Formula & Case & Functional & Remark & Total energy difference with respect to the Pca2_1 ferroelectric film [meV per formula unit] \\
\hline
Ti-doped monoclinic Hf₀.₅Zr₀.₅O₂ (P21/c) with 6.25% of cation sites substituted & clamped to the polar phase's (111) plane at 0% biaxial strain, in its own lowest orientation, one quasi-random Hf15Zr15Ti2O64 cell & HSE06 on r2SCAN+rVV10 geometries & not checked against measurements; the monoclinic phase is strongly distorted & -5.9 \\
Pbcn-phase Hf₀.₅Zr₀.₅O₂ with Ce substituting 6.25% of the cations & clamped to the polar phase's (001) plane at 0% biaxial strain, in its own lowest orientation, one quasi-random Hf15Zr15Ce2O64 cell & DFT (r2SCAN) & not checked against measurements & 62.4 \\
HfO₂:Mg (3.12 cat%) in the monoclinic P21/c phase with compensating V_O on 1.56% of sites & clamped to the polar phase's (111) plane at +3% biaxial strain, in its own lowest orientation, one quasi-random Hf31MgO63 cell & r2SCAN+rVV10 & not checked against measurements & -50.4 \\
polar orthorhombic (Pca21) HfO2 with Ti on 6.25% of the cation sites & clamped to the polar phase's (111) plane at +3% biaxial strain, in its own lowest orientation, one quasi-random Hf30Ti2O64 cell & HSE06 on r2SCAN+rVV10 geometries & not checked against measurements & 0.0 \\
ZrO₂, o-phase, Pbca, antipolar & clamped to the polar phase's (111) plane at -1% biaxial strain, in its own lowest orientation & DFT (LDA) & not checked against measurements & -15.9 \\
silicon-doped ZrO₂, antipolar orthorhombic phase (Pbca), dopant concentration 6.25% of cation sites & clamped to the polar phase's (111) plane at 0% biaxial strain, in its own lowest orientation, one quasi-random Zr30Si2O64 cell & DFT-PBEsol & not checked against measurements & 25.5 \\
Ge-doped monoclinic ZrO₂ (P21/c) with 6.25% of cation sites substituted & clamped to the polar phase's (001) plane at 0% biaxial strain, in its own lowest orientation, one quasi-random Zr30Ge2O64 cell & DFT (LDA) & not checked against measurements & -23.2 \\
P42/nmc tetragonal ZrO₂, Ba on 3.12% of cation sites, compensating O vacancies on 1.56% of O sites & clamped to the polar phase's (111) plane at -3% biaxial strain, in its own lowest orientation, one quasi-random Zr31BaO63 cell & DFT (r2SCAN) & the same calculation in r2SCAN+rVV10 missed its lab check; the tetragonal cell is distorted, and is tetragonal only on average & -43.3 \\
polar orthorhombic ZrO₂ (space group 29) with cation-site Sr at 3.12% and compensating O vacancies on 1.56% of the O sublattice & clamped to the polar phase's (001) plane at -1% biaxial strain, in its own lowest orientation, one quasi-random Zr31SrO63 cell & DFT-PBEsol & not checked against measurements & 0.0 \\
polar orthorhombic Hf₀.₅Zr₀.₅O₂ (space group 29) with cation-site Mg at 3.12% and compensating O vacancies on 1.56% of the O sublattice & clamped to the polar phase's (001) plane at -2% biaxial strain, in its own lowest orientation, one quasi-random Zr16Hf15MgO63 cell & DFT-PBEsol & not checked against measurements & -23.9 \\
Hf₀.₅Zr₀.₅O₂:Ca (3.12 cat%) in the monoclinic P21/c phase with compensating V_O on 1.56% of sites & clamped to the polar phase's (001) plane at +1% biaxial strain, in its own lowest orientation, one quasi-random Zr16Hf15CaO63 cell & r2SCAN+rVV10 & not checked against measurements & -31.2 \\
monoclinic (P21/c) Hf0.5Zr0.5O2 with La on 6.25% of the cation sites and compensating vacancies on 1.56% of the O sites & clamped to the polar phase's (111) plane at +3% biaxial strain, in its own lowest orientation, one quasi-random Hf15Zr15La2O63 cell & DFT (LDA) & not checked against measurements & -37.0 \\
monoclinic (P21/c) HfO2 with Sr on 3.12% of the cation sites and compensating vacancies on 1.56% of the O sites & clamped to the polar phase's (001) plane at +3% biaxial strain, in its own lowest orientation, one quasi-random Hf31SrO63 cell & DFT (LDA) & not checked against measurements & -103.3 \\
antipolar orthorhombic (Pbca) HfO2 with Ce on 6.25% of the cation sites & clamped to the polar phase's (001) plane at 0% biaxial strain, in its own lowest orientation, one quasi-random Hf30Ce2O64 cell & DFT-PBEsol & not checked against measurements & -10.7 \\
HfO₂, o-phase, Pbca, antipolar & clamped to the polar phase's (001) plane at +2% biaxial strain, in its own lowest orientation & DFT (LDA) & not checked against measurements & -27.8 \\
Ti-doped polar orthorhombic ZrO₂ (Pca2₁) with Ti on 6.25% of cation sites & clamped to the polar phase's (111) plane at -1% biaxial strain, in its own lowest orientation, one quasi-random Zr30Ti2O64 cell & HSE06 on r2SCAN+rVV10 geometries & not checked against measurements & 0.0 \\
polar orthorhombic (Pca21) ZrO2 with Ce on 6.25% of the cation sites & clamped to the polar phase's (111) plane at -1% biaxial strain, in its own lowest orientation, one quasi-random Zr30Ce2O64 cell & HSE06 on r2SCAN+rVV10 geometries & not checked against measurements & 0.0 \\
polar orthorhombic ZrO₂ (space group 29) with cation-site Mg at 3.12% and compensating O vacancies on 1.56% of the O sublattice & clamped to the polar phase's (001) plane at +1% biaxial strain, in its own lowest orientation, one quasi-random Zr31MgO63 cell & DFT (LDA) & not checked against measurements & -4.9 \\
Ba-doped antipolar orthorhombic Pbca HfO₂ with 3.12% Ba on the cation sites and 1.56% charge-compensating O vacancies on the O sites & clamped to the polar phase's (001) plane at +1% biaxial strain, in its own lowest orientation, one quasi-random Hf31BaO63 cell & r2SCAN+rVV10 & not checked against measurements & -24.8 \\
Hf₀.₅Zr₀.₅O₂:Y (6.25 cat%) in the monoclinic P21/c phase with compensating V_O on 1.56% of sites & clamped to the polar phase's (001) plane at 0% biaxial strain, in its own lowest orientation, one quasi-random Hf15Zr15Y2O63 cell & DFT (r2SCAN) & not checked against measurements & -35.0 \\
Gd-doped antipolar orthorhombic Pbca ZrO₂ with 6.25% Gd on the cation sites and 1.56% charge-compensating O vacancies on the O sites & clamped to the polar phase's (001) plane at +1% biaxial strain, in its own lowest orientation, one quasi-random Zr30Gd2O63 cell & HSE06 on r2SCAN+rVV10 geometries & not checked against measurements & -3.3 \\
Hf₀.₅Zr₀.₅O₂ in the tetragonal P42/nmc phase & clamped to the polar phase's (001) plane at 0% biaxial strain, in its own lowest orientation, one quasi-random Hf16Zr16O64 cell & r2SCAN+rVV10 & this method missed its lab check & 58.8 \\
orthorhombic (oIII, Pca2_1) HfO₂ with 3.12% of its oxygen sites left vacant without charge compensation & clamped to the polar phase's (001) plane at 0% biaxial strain, in its own lowest orientation, Hf32O62 cell & HSE06 on r2SCAN+rVV10 geometries & not checked against measurements & 0.0 \\
antipolar orthorhombic (Pbca) Hf0.5Zr0.5O2 with Ge on 6.25% of the cation sites & clamped to the polar phase's (111) plane at -2% biaxial strain, in its own lowest orientation, one quasi-random Hf15Zr15Ge2O64 cell & DFT-PBEsol & not checked against measurements & -10.9 \\
Hf₀.₅Zr₀.₅O₂:Ga (6.25 cat%) in the monoclinic P21/c phase with compensating V_O on 1.56% of sites & clamped to the polar phase's (111) plane at +2% biaxial strain, in its own lowest orientation, one quasi-random Hf15Zr15Ga2O63 cell & DFT-PBEsol & not checked against measurements & -5.7 \\
tetragonal (P42/nmc) Hf0.5Zr0.5O2 with Sc on 6.25% of the cation sites and compensating vacancies on 1.56% of the O sites & clamped to the polar phase's (111) plane at +1% biaxial strain, in its own lowest orientation, one quasi-random Hf15Zr15Sc2O63 cell & r2SCAN+rVV10 & this method missed its lab check & 33.0 \\
polar orthorhombic ZrO₂ (space group 29) with cation-site Ca at 3.12% and compensating O vacancies on 1.56% of the O sublattice & clamped to the polar phase's (111) plane at -3% biaxial strain, in its own lowest orientation, one quasi-random Zr31CaO63 cell & DFT (r2SCAN) & not checked against measurements & -0.5 \\
P42/nmc tetragonal HfO₂, Ca on 3.12% of cation sites, compensating O vacancies on 1.56% of O sites & clamped to the polar phase's (111) plane at 0% biaxial strain, in its own lowest orientation, one quasi-random Hf31CaO63 cell & DFT (LDA) & the same calculation in r2SCAN+rVV10 missed its lab check; the tetragonal cell is distorted, and is tetragonal only on average & 39.8 \\
polar orthorhombic HfO₂ (space group 29) with cation-site Al at 6.25% and compensating O vacancies on 1.56% of the O sublattice & clamped to the polar phase's (111) plane at 0% biaxial strain, in its own lowest orientation, one quasi-random Hf30Al2O63 cell & DFT (r2SCAN) & not checked against measurements & 0.0 \\
Hf₀.₅Zr₀.₅O₂:Gd (6.25 cat%) in the monoclinic P21/c phase with compensating V_O on 1.56% of sites & clamped to the polar phase's (001) plane at -2% biaxial strain, in its own lowest orientation, one quasi-random Hf15Zr15Gd2O63 cell & r2SCAN+rVV10 & not checked against measurements & -7.9 \\
polar orthorhombic Hf₀.₅Zr₀.₅O₂ (space group 29) with cation-site Al at 6.25% and compensating O vacancies on 1.56% of the O sublattice & clamped to the polar phase's (111) plane at +2% biaxial strain, in its own lowest orientation, one quasi-random Hf15Zr15Al2O63 cell & HSE06 on r2SCAN+rVV10 geometries & not checked against measurements & 0.0 \\
Sc-doped antipolar orthorhombic Pbca ZrO₂ with 6.25% Sc on the cation sites and 1.56% charge-compensating O vacancies on the O sites & clamped to the polar phase's (001) plane at +2% biaxial strain, in its own lowest orientation, one quasi-random Zr30Sc2O63 cell & HSE06 on r2SCAN+rVV10 geometries & not checked against measurements & -9.8 \\